First-principles data

compound, system, method, remark, result
amorphous SiO₂ on (2̄01) β-Ga₂O₃, Ga atom (bonded to 6 O at 1.94 to 2.06 Å; 7.0 Å into the β-Ga2O3 from the interface) in a stack, r2SCAN ΔSCF on HSE06 geometries, atoms' shifts narrowly missed their lab check; one small model of the interface, "Ga 2p photoemission peak shift on the binding-energy scale, measured from the mean position inside the β-Ga₂O₃ -0.02 eV"
amorphous In-Ga-Zn-O (In:Ga:Zn = 1:1:4), "Ga atom (neighbours O at 1.83, 1.86 and 1.92 Å; H at 1.56 Å; nearest metal Zn at 2.85 Å; 1.56 Å from the defect) at interstitial H (charge -1; as H on metal; nearest metals Ga at 1.6 Å, Zn at 2.6 Å, Zn at 2.9 Å, Zn at 3.0 Å and Zn at 3.0 Å)", r2SCAN ΔSCF, "not checked against measurements; a learned potential made the glass; usually not the lowest form at this charge; without the cell's charged background, about 0.2 eV higher per unit of positive charge", Ga 2p BE shift vs. mean Ga BE of the defect-free film -0.07 eV
cubic GaAs, "Ge substitutional on As, charge -1, atom: Ga with 1 Ge at 2.40 Å and 3 As at 2.47 Å, 2.4 Å from the defect", r2SCAN ΔSCF, "such values missed their lab check, which had only other elements; one k-point can split like atoms by about 0.3 eV", Ga 2p XPS chemical shift relative to the defect-free host -0.60 eV; initial-state contribution to the Ga 2p core-level shift relative to the perfect crystal -0.56 eV; final-state contribution to the Ga 2p core-level shift relative to the perfect crystal -0.04 eV
amorphous In-Ga-Zn-O (In:Ga:Zn = 2:1:2), "Ga atom (with a share of the trapped electrons; neighbours O at 1.91, 1.96 and 1.99 Å; nearest metal Ga at 2.54 Å; 1.62 Å from the defect) at an O vacancy (charge 0; the missing O was bonded to 1 In and 2 Ga; nearest metals Ga at 1.6 Å, Ga at 1.6 Å, In at 2.7 Å, Ga at 3.2 Å and Zn at 3.3 Å)", r2SCAN ΔSCF, not checked against measurements; a learned potential made the glass, Ga 2p BE shift vs. mean Ga BE of the defect-free film 0.14 eV